Computed values

PBE run on LaBiAl2O6 (I-42m) finished: hole conductivity effective mass (directional harmonic mean) = 1.190 mₑ
LDA run on LuAP (R3c) (remark: doubtful) finished: hole conductivity effective mass (directional harmonic mean) = 0.905 mₑ
revTPSS run on Al3PAs2 (P3m1) finished: hole conductivity effective mass (directional harmonic mean) = 0.316 mₑ
PBEsol run on CdSc2O4 (Fd-3m) (remark: doubtful) finished: hole conductivity effective mass (directional harmonic mean) = 0.858 mₑ
WC run on Al5P4As (I-4m2) finished: hole conductivity effective mass (directional harmonic mean) = 0.336 mₑ
r2SCAN run on In3AlN4 (Pm), -1% uniaxial strain along [100] finished: hole conductivity effective mass (directional harmonic mean) = 0.297 mₑ, energy difference ΔE with respect to the unstrained lattice = 1.036 meV per atom, uniaxial stress (tension positive) = -2.176 GPa
r²SCAN+D3(BJ)-ATM run on Ba3Ti2SnO9 (Cmmm), +2.4% uniaxial strain along [100] finished: hole conductivity effective mass (directional harmonic mean) = 1.258 mₑ, energy difference ΔE with respect to the unstrained lattice = 6.520 meV per atom, uniaxial stress (tension positive) = 6.574 GPa
PBEsol run on AlVS4 (I-4), on the lattice of AlVSe4 finished: hole conductivity effective mass (directional harmonic mean) = 1.131 mₑ
r2SCAN run on 6H-silicon carbide, biaxial ε∥ = +1%, (0001) plane finished: hole conductivity effective mass (directional harmonic mean) = 0.567 mₑ [experiment: unstrained SiC (6H, P63mc): hole mass = 1 m_e (single overall value)]
PBEsol run on Ba2TiSnO6 (P4/mmm), (100) biaxial strain, ε∥ = -2.4%, ε⊥ = 0 (remark: doubtful) finished: hole conductivity effective mass (directional harmonic mean) = 1.047 mₑ
GFN1-xTB (tight binding) run on PtZrTiS6, atomically thin sheet, +1.5% in-plane biaxial strain finished: hole conductivity effective mass (directional harmonic mean) = 0.723 mₑ, energy difference ΔE with respect to the unstrained lattice = 3.236 meV per atom, average in-plane stress σ2D (+ tensile, − compressive) = 0.928 N/m
GLLB-SC run on ScInYGaN4 (P2/m), +1.6% strain along [100], no Poisson relaxation finished: hole conductivity effective mass (directional harmonic mean) = 0.630 mₑ
PBEsol run on AlF3 (Pm-3m), -3% biaxial strain in the (001) plane (remark: doubtful) finished: hole conductivity effective mass (directional harmonic mean) = 2.500 mₑ
LDA run on rhombohedral LaGaO3 (R-3c), +1.5% uniaxial strain along [0001], other dimensions held (remark: doubtful) finished: hole conductivity effective mass (directional harmonic mean) = 1.591 mₑ
PBE run on Ga3AlAs4 (Cm), +4.5% strain along [001], no Poisson relaxation (remark: doubtful: the gap is so narrow that the bands may be inverted) finished: hole conductivity effective mass (directional harmonic mean) = 0.094 mₑ
PBE run on Na3WN3 (Cc), (010) biaxial strain, ε∥ = +1.5%, ε⊥ = 0 (remark: doubtful) finished: hole conductivity effective mass (directional harmonic mean) = 3.391 mₑ
LDA run on Zr2Br5Cl3 (P1), -1.2% biaxial strain in the (010) plane (remark: doubtful) finished: hole conductivity effective mass (directional harmonic mean) = 1.234 mₑ
r2SCAN run on ScAl3O6 (R3) (remark: doubtful) finished: hole conductivity effective mass (directional harmonic mean) = 1.056 mₑ
PBE run on BaPbTiSnO6 (P42/mmc), -1.6% uniaxial strain along [001] (remark: doubtful) finished: hole conductivity effective mass (directional harmonic mean) = 1.685 mₑ
PBE run on tetragonal strontium magnesium tungstate, -0.8% [001] uniaxial strain (remark: doubtful) finished: hole conductivity effective mass (directional harmonic mean) = 1.850 mₑ
GLLB-SC run on Cd5S2Se2Te (Imm2) (remark: doubtful) finished: hole conductivity effective mass (directional harmonic mean) = 0.295 mₑ
LDA run on beta-zinc pyrovanadate (C2/m), 12 GPa finished: hole conductivity effective mass (directional harmonic mean) = 2.214 mₑ
r2SCAN run on beta-cesium lead triiodide, at the lattice parameters of CsSnI3 finished: hole conductivity effective mass (directional harmonic mean) = 0.201 mₑ
PBE run on SrPbZr2O6 (Pmm2) (remark: doubtful) finished: hole conductivity effective mass (directional harmonic mean) = 1.905 mₑ